Relaxed structures from a DFT study of these cases, among others:
- the reaction HBr(g) → HBr(surface, split or whole) on initially bare tetragonal SrTiO3(001), TiO2-ended, after adsorbing 0.8 HBr per nm²
- the reaction HBr(g) → HBr(surface, split or whole) on initially bare tetragonal SrTiO3(001), TiO2-ended, after adsorbing 2.5 HBr per nm²
- the removal of one surface atom as H2O(g) on initially bare tetragonal SrTiO3(001), TiO2-ended, after adsorbing 2.5 HBr per nm²
- the reaction HBr(g) → HBr(surface, split or whole) on initially bare tetragonal SrTiO3(001), TiO2-ended, after adsorbing 5.0 HBr per nm²
- the removal of one surface atom as TiBr4(g) on initially bare tetragonal SrTiO3(001), TiO2-ended, after adsorbing 5.0 HBr per nm²
- the removal of one surface atom as H2O(g) on initially bare tetragonal SrTiO3(001), TiO2-ended, after adsorbing 5.0 HBr per nm²
- the reaction HBr(g) → HBr(surface, split or whole) on initially bare tetragonal SrTiO3(001), TiO2-ended, after adsorbing 7.4 HBr per nm²
- the removal of one surface atom as TiBr4(g) on initially bare tetragonal SrTiO3(001), TiO2-ended, after adsorbing 7.4 HBr per nm²

They can include metastable forms and reference structures, such as a clean host or a free molecule. Learned potentials proposed many of the starting structures, and made any amorphous part.

The starting surface (O64Sr16Ti24), relaxed in r2SCAN+rVV10 with the first 40 atoms held:
104
Lattice="11.0046 0 0 0 11.0046 0 0 0 27" pbc="T T F"
O 1.368 1.44 2.019
O 4.113 1.425 2.011
O 6.871 1.44 2.019
O 9.615 1.425 2.011
O 1.376 4.192 2.007
O 4.133 4.176 2
O 6.878 4.192 2.007
O 9.636 4.176 2
O 1.368 6.943 2.019
O 4.113 6.928 2.011
O 6.871 6.943 2.019
O 9.615 6.928 2.011
O 1.376 9.694 2.007
O 4.133 9.679 2
O 6.878 9.694 2.007
O 9.636 9.679 2
Ti 2.747 2.672 2.094
Ti 8.249 2.672 2.094
Ti 5.495 5.42 2.092
Ti 10.997 5.42 2.092
Ti 2.747 8.175 2.094
Ti 8.249 8.175 2.094
Ti 5.495 10.922 2.092
Ti 10.997 10.922 2.092
Sr -0.001 2.709 3.84
Sr 5.502 2.709 3.84
Sr 2.739 5.46 3.839
Sr 8.241 5.46 3.839
Sr -0.001 8.211 3.84
Sr 5.502 8.211 3.84
Sr 2.739 10.963 3.839
Sr 8.241 10.963 3.839
O 5.492 0.015 3.94
O 10.994 0.015 3.94
O 2.755 2.787 3.94
O 8.258 2.787 3.94
O 5.492 5.518 3.94
O 10.994 5.518 3.94
O 2.755 8.29 3.94
O 8.258 8.29 3.94
O 1.499 1.288 5.882
O 7.002 1.288 5.882
O 4.251 1.534 5.891
O 9.753 1.534 5.891
Ti 2.745 2.669 5.895
Ti 8.248 2.669 5.894
O 1.253 4.04 5.898
O 6.755 4.04 5.898
O 4.003 4.285 5.909
O 9.505 4.285 5.908
Ti 5.476 5.423 5.895
Ti 10.979 5.423 5.895
O 1.499 6.791 5.882
O 7.001 6.79 5.882
O 4.25 7.036 5.891
O 9.752 7.036 5.891
Ti 2.745 8.172 5.895
Ti 8.248 8.171 5.894
O 1.252 9.542 5.898
O 6.754 9.542 5.898
O 4.002 9.787 5.909
O 9.505 9.787 5.909
Ti 5.477 10.925 5.895
Ti 10.979 10.925 5.895
O 0.015 0.023 7.851
O 5.517 0.022 7.851
O 2.758 2.753 7.851
O 8.261 2.753 7.85
O 0.014 5.525 7.851
O 5.516 5.525 7.851
O 2.758 8.255 7.851
O 8.26 8.255 7.85
Sr 5.477 2.732 7.952
Sr 10.979 2.732 7.951
Sr 2.718 5.479 7.952
Sr 8.22 5.479 7.951
Sr 5.477 8.234 7.951
Sr 10.979 8.234 7.951
Sr 2.718 10.981 7.952
Sr 8.22 10.981 7.952
Ti 2.672 2.741 9.698
Ti 8.175 2.741 9.697
Ti 5.423 5.495 9.697
Ti 10.925 5.495 9.697
Ti 2.672 8.243 9.698
Ti 8.174 8.243 9.697
Ti 5.423 10.997 9.697
Ti 10.925 10.998 9.697
O 1.421 1.386 9.787
O 4.17 1.365 9.787
O 6.923 1.386 9.786
O 9.673 1.365 9.787
O 1.435 4.132 9.779
O 4.189 4.122 9.771
O 6.938 4.132 9.779
O 9.691 4.122 9.771
O 1.421 6.888 9.787
O 4.17 6.867 9.787
O 6.923 6.889 9.787
O 9.672 6.868 9.787
O 1.435 9.634 9.779
O 4.188 9.624 9.771
O 6.937 9.634 9.779
O 9.691 9.624 9.771

The surface at one coverage (BrHO64Sr16Ti24), relaxed in r2SCAN+rVV10 with the first 40 atoms held:
106
Lattice="11.0046 0 0 0 11.0046 0 0 0 27" pbc="T T F"
O 1.368 1.44 2.019
O 4.113 1.425 2.011
O 6.871 1.44 2.019
O 9.615 1.425 2.011
O 1.376 4.192 2.007
O 4.133 4.176 2
O 6.878 4.192 2.007
O 9.636 4.176 2
O 1.368 6.943 2.019
O 4.113 6.928 2.011
O 6.871 6.943 2.019
O 9.615 6.928 2.011
O 1.376 9.694 2.007
O 4.133 9.679 2
O 6.878 9.694 2.007
O 9.636 9.679 2
Ti 2.747 2.672 2.094
Ti 8.249 2.672 2.094
Ti 5.495 5.42 2.092
Ti 10.997 5.42 2.092
Ti 2.747 8.175 2.094
Ti 8.249 8.175 2.094
Ti 5.495 10.922 2.092
Ti 10.997 10.922 2.092
Sr -0.001 2.709 3.84
Sr 5.502 2.709 3.84
Sr 2.739 5.46 3.839
Sr 8.241 5.46 3.839
Sr -0.001 8.211 3.84
Sr 5.502 8.211 3.84
Sr 2.739 10.963 3.839
Sr 8.241 10.963 3.839
O 5.492 0.015 3.94
O 10.994 0.015 3.94
O 2.755 2.787 3.94
O 8.258 2.787 3.94
O 5.492 5.518 3.94
O 10.994 5.518 3.94
O 2.755 8.29 3.94
O 8.258 8.29 3.94
O 1.488 1.3 5.883
O 6.971 1.28 5.887
O 4.227 1.515 5.911
O 9.755 1.49 5.934
Ti 2.749 2.676 5.889
O 1.27 4.054 5.894
O 6.753 4.056 5.887
O 4.007 4.273 5.902
O 9.528 4.269 5.903
Ti 5.487 5.418 5.887
Ti 10.991 5.423 5.891
O 1.484 6.813 5.887
O 6.978 6.804 5.883
O 4.221 7.03 5.934
O 9.732 7.021 5.895
Ti 2.745 8.195 5.89
Ti 8.249 8.171 5.892
O 6.764 9.546 5.89
O 1.269 9.555 5.853
O 4.012 9.773 5.895
O 9.521 9.766 5.93
Ti 5.504 10.934 5.884
Ti 10.981 10.932 5.894
Ti 8.255 2.679 5.982
O 8.233 2.776 7.818
O 5.503 5.53 7.847
O 0.034 5.556 7.838
Sr 8.21 0.001 7.94
Sr 5.527 2.703 7.942
Sr 10.963 2.733 7.941
O 2.735 2.769 7.854
Sr 8.248 5.423 7.936
Sr 2.729 5.451 7.912
Sr 5.509 8.221 7.919
Sr 10.977 8.211 7.894
O 8.232 8.272 7.851
O 2.68 8.367 7.882
O 0.127 10.942 7.883
Sr 2.761 10.992 7.867
O 5.488 10.998 7.853
Ti 10.865 0.043 9.707
O 6.876 1.431 9.726
O 9.626 1.373 9.662
Ti 2.741 2.675 9.695
O 6.892 4.17 9.722
O 9.668 4.159 9.679
Ti 5.489 5.423 9.679
Ti 10.979 5.411 9.688
O 4.112 6.905 9.745
Ti 2.77 8.134 9.714
Ti 8.239 8.154 9.692
Ti 5.496 10.916 9.701
O 1.379 1.433 9.818
O 4.114 1.415 9.779
O 1.4 4.215 9.776
O 4.156 4.17 9.774
O 6.862 6.931 9.785
O 9.601 6.902 9.761
O 1.349 7.014 9.781
O 9.717 9.634 9.761
O 4.139 9.675 9.814
O 6.902 9.698 9.786
Ti 8.145 2.719 9.974
O 1.518 9.798 10.224
H 2.164 10.442 10.553
Br 8.327 2.766 12.386

The surface at one coverage (Br3H3O64Sr16Ti24), relaxed in r2SCAN+rVV10 with the first 40 atoms held:
110
Lattice="11.0046 0 0 0 11.0046 0 0 0 27" pbc="T T F"
O 1.368 1.44 2.019
O 4.113 1.425 2.011
O 6.871 1.44 2.019
O 9.615 1.425 2.011
O 1.376 4.192 2.007
O 4.133 4.176 2
O 6.878 4.192 2.007
O 9.636 4.176 2
O 1.368 6.943 2.019
O 4.113 6.928 2.011
O 6.871 6.943 2.019
O 9.615 6.928 2.011
O 1.376 9.694 2.007
O 4.133 9.679 2
O 6.878 9.694 2.007
O 9.636 9.679 2
Ti 2.747 2.672 2.094
Ti 8.249 2.672 2.094
Ti 5.495 5.42 2.092
Ti 10.997 5.42 2.092
Ti 2.747 8.175 2.094
Ti 8.249 8.175 2.094
Ti 5.495 10.922 2.092
Ti 10.997 10.922 2.092
Sr -0.001 2.709 3.84
Sr 5.502 2.709 3.84
Sr 2.739 5.46 3.839
Sr 8.241 5.46 3.839
Sr -0.001 8.211 3.84
Sr 5.502 8.211 3.84
Sr 2.739 10.963 3.839
Sr 8.241 10.963 3.839
O 5.492 0.015 3.94
O 10.994 0.015 3.94
O 2.755 2.787 3.94
O 8.258 2.787 3.94
O 5.492 5.518 3.94
O 10.994 5.518 3.94
O 2.755 8.29 3.94
O 8.258 8.29 3.94
O 6.948 1.346 5.835
O 1.429 6.819 5.842
O 6.938 6.826 5.819
O 1.45 1.341 5.858
O 4.191 1.484 5.885
O 9.685 1.482 5.87
Ti 2.752 2.671 5.872
Ti 8.255 2.682 5.871
O 1.304 4.087 5.875
O 6.807 4.093 5.913
O 9.557 4.221 5.942
Ti 0.01 5.444 5.87
Ti 5.505 5.457 5.892
O 4.198 6.962 5.889
O 9.686 6.966 5.919
Ti 2.745 8.195 5.924
Ti 8.245 8.189 5.899
O 1.302 9.577 5.895
O 6.811 9.575 5.909
O 4.072 4.232 5.972
O 4.06 9.716 5.965
O 9.529 9.695 5.985
Ti 10.994 10.943 5.968
Ti 5.51 10.95 5.965
O 5.583 0.123 7.838
O 11 0.097 7.805
O 2.696 2.776 7.833
O 0.05 5.537 7.846
Sr 8.28 5.467 7.845
O 2.69 8.172 7.827
Sr 5.454 8.264 7.841
Sr 0.019 2.689 7.865
Sr 5.513 2.669 7.863
O 8.176 2.715 7.858
Sr 2.745 5.475 7.859
O 5.608 5.65 7.913
O 8.066 8.087 7.904
Sr 0.058 8.248 7.88
Sr 2.745 10.943 7.887
Sr 8.259 11 7.889
O 4.131 9.603 9.556
O 9.635 9.629 9.583
O 1.353 9.693 9.597
O 1.316 1.431 9.733
O 4.057 1.396 9.695
O 9.522 1.381 9.721
Ti 2.744 2.634 9.659
Ti 8.395 2.769 9.687
O 4.12 4.107 9.746
O 9.63 4.144 9.724
Ti 5.426 5.322 9.733
Ti 0.066 5.46 9.672
O 4.082 6.875 9.729
O 9.56 6.887 9.724
Ti 8.434 8.329 9.708
O 6.88 9.684 9.673
O 1.367 4.189 9.78
O 6.868 4.215 9.757
O 1.315 6.931 9.815
Ti 2.758 8.107 9.795
Ti 5.443 10.785 9.892
Ti 0.128 10.963 9.898
O 6.752 1.573 10.067
H 6.137 2.11 10.587
Br 6.764 6.994 11.306
O 2.72 8.677 11.803
H 1.927 9.213 12.021
H 3.489 9.241 12.056
Br 0.084 10.757 12.348
Br 5.171 10.795 12.363

The surface at one coverage (Br6H6O64Sr16Ti24), relaxed in r2SCAN+rVV10 with the first 40 atoms held:
116
Lattice="11.0046 0 0 0 11.0046 0 0 0 27" pbc="T T F"
O 1.368 1.44 2.019
O 4.113 1.425 2.011
O 6.871 1.44 2.019
O 9.615 1.425 2.011
O 1.376 4.192 2.007
O 4.133 4.176 2
O 6.878 4.192 2.007
O 9.636 4.176 2
O 1.368 6.943 2.019
O 4.113 6.928 2.011
O 6.871 6.943 2.019
O 9.615 6.928 2.011
O 1.376 9.694 2.007
O 4.133 9.679 2
O 6.878 9.694 2.007
O 9.636 9.679 2
Ti 2.747 2.672 2.094
Ti 8.249 2.672 2.094
Ti 5.495 5.42 2.092
Ti 10.997 5.42 2.092
Ti 2.747 8.175 2.094
Ti 8.249 8.175 2.094
Ti 5.495 10.922 2.092
Ti 10.997 10.922 2.092
Sr -0.001 2.709 3.84
Sr 5.502 2.709 3.84
Sr 2.739 5.46 3.839
Sr 8.241 5.46 3.839
Sr -0.001 8.211 3.84
Sr 5.502 8.211 3.84
Sr 2.739 10.963 3.839
Sr 8.241 10.963 3.839
O 5.492 0.015 3.94
O 10.994 0.015 3.94
O 2.755 2.787 3.94
O 8.258 2.787 3.94
O 5.492 5.518 3.94
O 10.994 5.518 3.94
O 2.755 8.29 3.94
O 8.258 8.29 3.94
O 1.421 1.347 5.836
O 6.923 1.346 5.838
O 4.18 1.433 5.841
O 4.17 6.945 5.822
O 9.664 6.951 5.827
O 9.667 1.439 5.853
Ti 2.769 2.688 5.917
Ti 8.253 2.698 5.903
O 4.088 4.199 5.921
O 9.577 4.186 5.913
Ti 5.486 5.473 5.93
Ti 10.995 5.473 5.931
O 1.419 6.854 5.866
O 6.921 6.855 5.857
Ti 2.749 8.201 5.875
Ti 8.25 8.208 5.863
Ti 5.496 10.979 5.95
O 1.323 4.124 5.959
O 6.822 4.121 5.962
O 1.346 9.575 5.964
O 6.851 9.579 5.972
O 4.074 9.677 5.955
O 9.559 9.669 5.975
Ti 10.99 10.983 5.957
Sr 8.269 5.432 7.745
Sr 2.712 0.024 7.814
O 0.006 0.091 7.796
O 5.51 0.098 7.825
Sr 0.053 2.709 7.809
O 2.776 2.679 7.801
O 8.222 2.68 7.83
Sr 2.769 5.428 7.774
Sr 5.492 8.262 7.787
Sr 10.958 8.282 7.787
Sr 8.239 0.11 7.865
Sr 5.522 2.67 7.88
O 5.428 5.706 7.897
O 10.89 5.666 7.858
O 2.842 8.031 7.907
O 8.281 7.966 7.957
O 1.457 4.157 9.515
O 6.967 4.23 9.544
O 4.159 4.122 9.595
O 9.68 4.169 9.562
O 4.097 9.551 9.611
O 9.597 9.649 9.564
O 1.344 9.669 9.581
O 6.859 9.715 9.57
O 4.086 1.33 9.681
O 1.361 1.413 9.705
O 9.646 1.414 9.677
O 1.219 6.933 9.7
Ti 2.503 8.345 9.692
Ti 8.198 8.538 9.685
Ti 2.807 2.631 9.814
Ti 8.467 2.835 9.773
Ti 5.57 5.248 9.809
Ti 0.217 5.359 9.791
Ti 0.001 0.13 9.911
O 6.855 1.476 9.856
Ti 5.299 10.875 9.855
O 6.434 7.102 9.981
H 5.961 7.535 10.712
H 6.821 1.433 10.83
Br 9.302 6.909 11.216
Br 3.701 6.986 11.446
O 0.267 4.778 11.828
O 5.706 4.764 11.872
H 1.02 4.186 12.058
H 6.493 4.223 12.111
H 4.916 4.301 12.214
H 10.459 4.354 12.164
Br 2.848 2.912 12.298
Br 8.374 2.989 12.303
Br 5.505 10.88 12.274
Br 10.972 10.922 12.282

The surface at one coverage (Br9H9O64Sr16Ti24), relaxed in r2SCAN+rVV10 with the first 40 atoms held:
122
Lattice="11.0046 0 0 0 11.0046 0 0 0 27" pbc="T T F"
O 1.368 1.44 2.019
O 4.113 1.425 2.011
O 6.871 1.44 2.019
O 9.615 1.425 2.011
O 1.376 4.192 2.007
O 4.133 4.176 2
O 6.878 4.192 2.007
O 9.636 4.176 2
O 1.368 6.943 2.019
O 4.113 6.928 2.011
O 6.871 6.943 2.019
O 9.615 6.928 2.011
O 1.376 9.694 2.007
O 4.133 9.679 2
O 6.878 9.694 2.007
O 9.636 9.679 2
Ti 2.747 2.672 2.094
Ti 8.249 2.672 2.094
Ti 5.495 5.42 2.092
Ti 10.997 5.42 2.092
Ti 2.747 8.175 2.094
Ti 8.249 8.175 2.094
Ti 5.495 10.922 2.092
Ti 10.997 10.922 2.092
Sr -0.001 2.709 3.84
Sr 5.502 2.709 3.84
Sr 2.739 5.46 3.839
Sr 8.241 5.46 3.839
Sr -0.001 8.211 3.84
Sr 5.502 8.211 3.84
Sr 2.739 10.963 3.839
Sr 8.241 10.963 3.839
O 5.492 0.015 3.94
O 10.994 0.015 3.94
O 2.755 2.787 3.94
O 8.258 2.787 3.94
O 5.492 5.518 3.94
O 10.994 5.518 3.94
O 2.755 8.29 3.94
O 8.258 8.29 3.94
O 1.357 1.409 5.824
O 4.113 1.363 5.843
O 9.604 1.373 5.834
O 1.35 6.908 5.818
O 4.109 6.853 5.826
O 6.858 6.911 5.833
O 9.603 6.878 5.833
O 6.864 1.414 5.868
Ti 2.735 2.696 5.92
Ti 8.241 2.71 5.896
O 9.637 4.11 5.941
O 1.408 4.157 5.944
Ti 5.478 5.484 5.92
Ti 10.987 5.492 5.917
Ti 2.725 8.205 5.93
Ti 8.222 8.218 5.915
O 4.152 9.629 5.94
O 1.382 9.662 5.945
O 6.895 9.664 5.942
Ti 5.466 10.979 5.944
Ti 10.979 10.987 5.926
O 4.161 4.109 5.962
O 6.91 4.152 5.977
O 9.638 9.637 5.962
Sr 0.001 2.765 7.734
Sr 8.233 5.57 7.75
Sr 5.478 2.706 7.787
Sr 2.747 5.507 7.751
O 10.99 5.635 7.805
O 2.789 8.122 7.803
Sr 5.431 8.217 7.79
Sr 10.964 8.22 7.768
Sr 2.691 10.971 7.775
Sr 8.193 10.995 7.759
O 5.519 0.135 7.899
O 0.01 0.188 7.856
O 2.766 2.572 7.861
O 8.31 2.55 7.929
O 5.517 5.67 7.858
O 8.255 8.133 7.859
O 9.564 4.408 9.537
O 1.29 3.986 9.575
O 6.804 3.979 9.552
O 4.051 4.229 9.555
O 1.564 6.694 9.637
O 6.683 9.432 9.605
O 1.204 9.467 9.579
O 3.915 9.704 9.574
O 9.476 9.835 9.58
Ti 2.727 2.888 9.825
Ti 8.394 3.073 9.753
Ti 5.487 5.321 9.805
Ti 0.156 5.492 9.804
Ti 8.198 8.43 9.83
Ti 10.968 10.865 9.818
O 1.8 1.076 9.893
O 4.52 1.594 9.906
O 10.155 1.782 9.884
O 7.215 6.631 9.859
O 4.405 7.081 9.887
O 9.947 7.188 9.883
Ti 2.562 8.241 9.861
Ti 5.308 10.72 9.898
H 2.118 0.72 10.741
H 10.541 2.102 10.714
H 7.501 6.333 10.741
H 10.28 7.545 10.726
Br 7.462 0.998 10.799
H 4.819 1.946 10.762
H 4.666 7.373 10.779
O 8.636 3.48 11.799
H 9.279 4.155 12.114
Br 2.803 2.9 12.242
Br 5.601 5.324 12.236
Br 2.523 8.183 12.24
Br 0.011 10.908 12.243
Br 0.076 5.425 12.261
Br 8.254 8.393 12.252
Br 4.976 10.561 12.356
H 8.148 3.101 12.558
H 6.215 1.139 13.548
Br 6.944 2.114 14.341

The surface at one coverage (Br12H12O64Sr16Ti24), relaxed in r2SCAN+rVV10 with the first 40 atoms held:
128
Lattice="11.0046 0 0 0 11.0046 0 0 0 27" pbc="T T F"
O 1.368 1.44 2.019
O 4.113 1.425 2.011
O 6.871 1.44 2.019
O 9.615 1.425 2.011
O 1.376 4.192 2.007
O 4.133 4.176 2
O 6.878 4.192 2.007
O 9.636 4.176 2
O 1.368 6.943 2.019
O 4.113 6.928 2.011
O 6.871 6.943 2.019
O 9.615 6.928 2.011
O 1.376 9.694 2.007
O 4.133 9.679 2
O 6.878 9.694 2.007
O 9.636 9.679 2
Ti 2.747 2.672 2.094
Ti 8.249 2.672 2.094
Ti 5.495 5.42 2.092
Ti 10.997 5.42 2.092
Ti 2.747 8.175 2.094
Ti 8.249 8.175 2.094
Ti 5.495 10.922 2.092
Ti 10.997 10.922 2.092
Sr -0.001 2.709 3.84
Sr 5.502 2.709 3.84
Sr 2.739 5.46 3.839
Sr 8.241 5.46 3.839
Sr -0.001 8.211 3.84
Sr 5.502 8.211 3.84
Sr 2.739 10.963 3.839
Sr 8.241 10.963 3.839
O 5.492 0.015 3.94
O 10.994 0.015 3.94
O 2.755 2.787 3.94
O 8.258 2.787 3.94
O 5.492 5.518 3.94
O 10.994 5.518 3.94
O 2.755 8.29 3.94
O 8.258 8.29 3.94
O 6.859 1.398 5.776
O 9.67 1.454 5.783
Ti 2.807 2.678 5.845
O 4.082 4.166 5.815
O 6.897 4.21 5.783
Ti 0.042 5.414 5.847
O 1.363 6.888 5.775
O 4.173 6.98 5.783
Ti 8.306 8.181 5.848
O 1.42 9.707 5.781
O 9.607 9.652 5.796
O 4.095 1.401 5.913
Ti 8.173 2.609 5.898
O 1.318 4.117 5.909
Ti 5.41 5.364 5.908
O 9.582 6.889 5.908
Ti 2.665 8.112 5.893
O 6.829 9.643 5.917
Ti 5.554 10.935 5.851
Ti 10.925 10.854 5.901
O 1.424 1.446 6.047
O 9.646 4.207 5.997
O 6.907 6.973 6.043
O 4.157 9.733 6.084
Sr 10.867 2.602 7.722
Sr 8.098 5.368 7.737
O 8.336 2.869 7.838
Sr 5.357 8.127 7.782
Sr 2.6 10.85 7.796
O 0.091 0.067 7.853
O 5.571 5.626 7.857
O 2.81 8.333 7.856
H 2.392 7.612 8.338
H 7.769 2.371 8.437
H 5.014 5.097 8.44
H 10.498 10.546 8.397
Br 0.114 5.629 8.612
Br 5.674 0.237 8.744
Br 8.416 8.488 8.702
Br 2.912 2.91 8.807
H 1.411 7.591 10.145
Br 10.313 1.921 10.564
Br 4.287 7.245 10.648
Br 7.585 4.977 10.668
Br 2.268 10.292 10.858
O 1.153 7.255 11.008
H 10.948 10.088 11.13
Sr 7.738 10.687 11.192
H 5.494 4.505 11.346
Sr 1.556 4.508 11.357
Sr 9.672 7.132 11.453
O 10.154 9.726 11.574
Sr 4.468 1.724 11.755
O 4.693 4.286 11.885
O 6.998 1.894 12.24
O 5.488 10.496 12.257
O 7.851 8.53 12.383
O 10.539 5.096 12.465
Ti 2.251 7.906 12.502
O 2.233 2.552 12.62
H 10.199 2.511 12.698
O 2.687 6.215 13.045
Ti 4.46 5.641 13.148
O 8.819 0.256 13.399
O 5.818 6.703 13.403
O 0.547 8.276 13.423
O 3.481 8.816 13.425
Ti 10.24 10.139 13.434
O 9.73 2.784 13.512
O 0.583 0.176 13.708
Ti 7.939 1.933 13.655
Ti 4.754 10.116 13.744
Ti 9.544 4.762 13.843
O 8.566 6.341 13.785
Ti 7.351 7.709 13.794
O 3.63 0.571 13.918
Ti 1.998 1.438 13.942
H 0.471 7.812 14.273
O 7.806 3.784 14.386
H 6.982 4.187 14.689
O 6.123 9.032 14.759
Br 4.44 4.374 15.175
Br 6.379 1.074 15.421
H 6.609 9.603 15.374
O 1.695 2.258 15.502
Br 9.233 8.917 15.464
H 1.436 3.172 15.686
Br 0.01 5.236 15.709
